A (11-20) slab of In₅N₃P₂ (space group #160) (3.7 Å slab) was studied in DFT-r2SCAN, where its surface energy σ equals 0.61 J m⁻².

Within DFT-PBEsol, a (100) slab of CoPdNi₂ (space group #119) (3.6 Å slab) is found to have a surface energy σ of 2.32 J m⁻².

Within DFT-r2SCAN, a (001) slab of TiTaSb (space group #139) (21.4 Å slab) is found to have a surface energy σ of 0.83 J m⁻².

Within SevenNet-0 (machine-learned potential), the (11-20) surface of Ba2PtSi (space group R3m) (4.3 Å film) (remark: doubtful) is found to have a surface energy σ of 0.27 J m⁻².

Within DFT-r2SCAN, a (111) slab of PtGe₂ (space group #225) (10.4 Å slab) is found to have a surface energy σ of 0.63 J m⁻².

Within DFT-PBEsol, a (010) slab of GaAlB₂P₄ (space group #8) (5.2 Å slab) is found to have a surface energy σ of 1.15 J m⁻².

Within optB88-vdW, a (110) slab of Y₃PdAg₂ (space group #123) (7.5 Å slab) (remark: doubtful: it includes the strain energy of another functional's geometry) is found to have a surface energy σ of 1.16 J m⁻².

Within DFT-PBEsol, a (010) slab of Cs₂AgNbS₄ (space group #70) (10.6 Å slab) is found to have a surface energy σ of 0.22 J m⁻².

A (100) slab of BaNiGe (space group #129) (10.3 Å slab) was studied in DFT (LDA) (remark: doubtful: it includes the strain energy of another functional's geometry), where its surface energy σ equals 0.91 J m⁻².

Within PET-OMat-S (machine-learned potential), a (100) slab of Mn₃Al₂B₂ (space group #65) (5.7 Å slab) (remark: doubtful: the cells may differ in a second way, such as a distortion that only some of them made, so their differences needn't come from the stated change) is found to have a surface energy σ of 2.57 J m⁻².

Within PBEsol+SOC, a (001) slab of MoCo₂ (space group #63) (4.1 Å slab) is found to have a surface energy σ of 2.83 J m⁻².

Within DFT-r2SCAN, a (110) slab of ZrIrNiAl (space group #216) (6.6 Å slab) is found to have a surface energy σ of 1.74 J m⁻².

A (100) slab of Ca₂ZnN₂ (space group #139) (3.6 Å slab) was studied in DFT-r2SCAN, where its surface energy σ equals 1.01 J m⁻².

Within HISS, a (010) slab of AgCuGeSe₃ (space group #9) (18.1 Å slab) (remark: doubtful: it includes the strain energy of another functional's geometry) is found to have a surface energy σ of 0.33 J m⁻².

Within DFT-HSE06, a (110) slab of K₂Pd₂CoS₄ (space group #69) (7.9 Å slab) (remark: doubtful: it includes the strain energy of another functional's geometry) is found to have a surface energy σ of 0.72 J m⁻².

Within DFT-r2SCAN, a (010) slab of FePt₃Ga (space group #15) (7.2 Å slab) is found to have a surface energy σ of 1.96 J m⁻².

The (100) surface of Pd6SnTe2 (space group I4mm) (4.0 Å film) was studied in MACE-MPA-0 (machine-learned potential), where its surface energy σ equals 0.83 J m⁻².

A (111) slab of β-Mg₂Si (3.7 Å slab) was studied in r2SCAN+rVV10, where its surface energy σ equals 0.80 J m⁻².

Within r2SCAN+rVV10, a (100) slab of Co₄Ni₅ (space group #139) (7.4 Å slab) (remark: doubtful: it includes the strain energy of another functional's geometry) is found to have a surface energy σ of 2.89 J m⁻².

The (100) surface of Ni5Zn2As (space group I4/mmm) (9.0 Å film) was studied in DFT-HSE06 (remark: doubtful: it includes the strain energy of another functional's geometry), where its surface energy σ equals 1.62 J m⁻².

Within LDA+SOC, the (001) surface of Pt2Cu (space group I4/mmm) (11.2 Å film) is found to have a surface energy σ of 2.44 J m⁻².

A (11-20) slab of HgBi₂ (space group #164) (9.0 Å slab) was studied in r2SCAN+D4, where its surface energy σ equals 0.38 J m⁻².

Within PET-MAD-S 1.6 (machine-learned potential), a (110) slab of YZn₄Ga₂ (space group #65) (3.9 Å slab) is found to have a surface energy σ of 1.23 J m⁻².

Within DFT-PBEsol, a (11-20) slab of Co₄PdNi (space group #187) (7.6 Å slab) is found to have a surface energy σ of 2.51 J m⁻².